DFT results

crystal; case; functional; remark; mean Bader net charge q of the H atoms in the interfacial layer [e]; shortest H–Rh interatomic distance [Å]
Rh/H/Rh sandwich with fcc (111) leads and an H coverage of 12.4 atoms/nm²; bottom-to-top order, close-packed directions parallel, both leads aligned; DFT (r2SCAN); an idealized interface; -0.10; 1.95